Simulation summary

Crystal & Case & Functional & Remark & Result \\
\hline
Ru(cyclo[C(CH(CH3)2)CHCHC(CH2)CHCH])(tmm) adsorbed on Ru(0001) & tmm: trimethylenemethane & optB88-vdW//rev-vdW-DF2 & the same calculation in rev-vdW-DF2 missed its lab check & formation energy (reference species: Ru(s), CH$_{4}$(g), H$_{2}$(g)) 10.20 eV \\
Mo((CH$_{3}$)$_{3}$CN)* on Mo(110) & - & r2SCAN+rVV10//rev-vdW-DF2 & the same calculation in rev-vdW-DF2 missed its lab check; a bond is so stretched that an adsorbate may be little more than its pieces; a ligand is bound by another atom than usual & formation energy referenced to solid Mo and gas-phase CH$_{4}$, NH$_{3}$ and H$_{2}$ 2.15 eV \\
SiCH3 adsorbed on W(110) & - & rev-vdW-DF2 & this method missed its lab check & formation energy taking CH$_{4}$(g), SiH$_{4}$(g) and H$_{2}$(g) as reference states -1.55 eV \\
N(CH$_{3}$)$_{2}$/RhAl(110) with mixed Al/Rh termination & - & r2SCAN+rVV10//rev-vdW-DF2 & the same calculation in rev-vdW-DF2 missed its lab check & formation energy taking CH$_{4}$(g), NH$_{3}$(g) and H$_{2}$(g) as reference states 1.49 eV \\
adsorbed CCC on Rh(111) & - & optB88-vdW//rev-vdW-DF2 & the same calculation in rev-vdW-DF2 missed its lab check & energy of formation from CH$_{4}$(g) and H$_{2}$(g) 5.28 eV \\
single H substituting for one O in amorphous In–Ga oxide of composition In:Ga = 1:1 & averaged over sites, E$_{F}$ = CBM, ½O$_{2}$ and ½H$_{2}$ references & DFT (r2SCAN) & a learned potential made the glass; not checked against measurements; some of its traps are shallow in r2SCAN, and may ionise in a larger cell & formation energy at charge -1 5.10 eV \\
oxygen interstitial defect in amorphous In-Ga-Zn oxide of metal composition In:Ga:Zn = 2:3:1 & at a site where it rests at charge 0 as a peroxide ion, with O bonded to In at 2.12 Å, In at 2.19 Å, and O bonded to Ga at 2.00 Å, Ga at 2.03 Å, Fermi level at the conduction band minimum, against ½O2 & HISS & a learned potential made the glass; not checked against measurements, and a related check on crystals missed; a single hole may be bound too weakly; one site in one model & formation energy at charge -1 -0.37 eV \\
Hf(CH3O)(MeCp)2(CH3)(NH2) adsorbed on Hf/N-terminated HfN(100) & - & RPBE//rev-vdW-DF2 & the same calculation in rev-vdW-DF2 missed its lab check; the program warned about an electronic state; some starts fell apart, so it may be short-lived & ΔE$_{form}$, energy zero set by solid Hf and CH$_{4}$, H$_{2}$O, NH$_{3}$ and H$_{2}$ gases 13.42 eV \\
O interstitial in amorphous Ga-Zn-O (Ga:Zn = 2:1) & site whose q = 0 relaxed structure is a peroxide, cation distances 1.90 Å (Ga), 2.15 Å (Zn) and 2.31 Å (Zn) for one O, 2.01 and 2.04 Å (both Zn) for the other, n-type limit with E$_{F}$ at the CBM, ½O$_{2}$ reservoir & DD-PBE0 & a learned potential made the glass; not checked against measurements, and a related check on crystals missed; a single hole may be bound too weakly; one site in one model & formation energy at charge -1 -1.03 eV \\
CH$_{2}$C(CH)O/NiSi$_{2}$(111) (Si-terminated) & - & RPBE//rev-vdW-DF2 & the same calculation in rev-vdW-DF2 missed its lab check & formation energy taking CH$_{4}$(g), H$_{2}$O(g) and H$_{2}$(g) as reference states 4.45 eV \\
CH$_{3}$CHCHCH/PtSi(011), Si-terminated, axes b < a < c & - & r2SCAN+rVV10//rev-vdW-DF2 & the same calculation in rev-vdW-DF2 missed its lab check & energy of formation from CH$_{4}$(g) and H$_{2}$(g) 2.72 eV \\
CH adsorbed on Al-terminated γ-TiAl(110) & - & r2SCAN+rVV10//rev-vdW-DF2 & the same calculation in rev-vdW-DF2 missed its lab check; the slab's lower magnetic state isn't used & energy of formation from CH$_{4}$(g) and H$_{2}$(g) 0.75 eV \\